According to ωB97X-D3(BJ), the silylation channel of the gas-phase WOF4 + SiHCl3 reaction leading to WO(SiCl3)F3 + HF has a r(W–Si) for the bond formed in the first product of 2.56 Å, a W–Si Mayer bond order in the first product (new bond) of 0.85, a q_Hirshfeld(W) in product 1 of 0.81 e, a r(H–F) for the bond formed in the second product of 0.93 Å and a BO_Mayer(H–F) of the new bond in product 2 of 0.97.